DFT results

r²SCAN predicts that CdBiO2Cl (P21/m) (remark: without LO-TO splitting) has an ω_max(Γ) of 566 cm^-1.